Simulation summary

Compound	Space group	Theory	Remark	E$_{form}$ [eV/atom]	measured
Co$_{2}$HfSi$_{2}$	I4/mmm, tetragonal	PET-OMat-S (machine-learned potential)	-	-0.8	-
Zn$_{5}$HgSiO$_{8}$	Immm, orthorhombic	r2SCAN+D3(BJ)	doubtful: it includes the strain energy of another functional's geometry	-1.6	-
ilmenite-type MgGeO3	R-3	r2SCAN+D3(BJ)	-	-2.4	MgGeO3 (phase not stated): formation enthalpy = -1208.3 kJ/mol (298 K)
V$_{5}$WFe$_{4}$	P4/mmm, tetragonal	TM	doubtful: it includes the strain energy of another functional's geometry	-0.1	-
K$_{2}$CuAuCl$_{6}$	I4/mmm, tetragonal	SevenNet-0 (machine-learned potential)	-	-1.1	-
IrPO$_{2}$F$_{6}$	Cmmm, orthorhombic	r2SCAN+D3(BJ)	-	-1.5	-
Ni$_{2}$PtAl$_{3}$	P3m1, trigonal	r2SCAN+rVV10	-	-0.4	-
Li$_{2}$PdBr$_{6}$	R$\bar{3}$, rhombohedral	HSE06+D3(BJ)	-	-1.1	-
PdAuSn	F$\bar{4}$3m, cubic	AM05	-	-0.1	-
Ba$_{2}$CuF$_{6}$	I4/mmm, tetragonal	r²SCAN	-	-3.4	-
MgHg$_{2}$S$_{3}$	Cc, monoclinic	LAK	doubtful: it includes the strain energy of another functional's geometry	-0.6	-
IrMn2Al3	P4/mmm	GGA-PBEsol	-	-0.5	-
Ce$_{2}$Co$_{2}$PbGeH$_{2}$	P4mm, tetragonal	SevenNet-l3i5 (machine-learned potential)	-	-0.4	-
Co$_{3}$Pd$_{2}$Fe$_{3}$	P3m1, trigonal	MACE-MPA-0 (machine-learned potential)	-	0.1	-
La$_{3}$GeN	Pm$\bar{3}$m, cubic	PET-OMat-S (machine-learned potential)	-	-0.9	-
Pt$_{3}$S$_{2}$Se$_{2}$Te$_{2}$	P3m1, trigonal	rev-vdW-DF2	-	-0.4	-